Computed values

We ran r2SCAN on ordered In0.5Ga0.25Al0.25P (Cm) and found that its minimum distance from In to its nearest neighbors is 2.505 Å and its first-shell In bond distance (max.) is 2.557 Å.

We ran r2SCAN on ordered Al0.25In0.75P0.75Sb0.25 (Pm) and found that its minimum distance from In to its nearest neighbors is 2.555 Å and its first-shell In bond distance (max.) is 2.791 Å.

We ran HSE06+D3 on ordered InTe0.5Se0.5 (Cm) and found that its minimum distance from In to its nearest neighbors is 2.682 Å and its first-shell In bond distance (max.) is 2.865 Å.

When wolframite InTaO4 (P2/c) is calculated with HSE06, the minimum distance from In to its nearest neighbors is 2.129 Å and the first-shell In bond distance (max.) is 2.232 Å.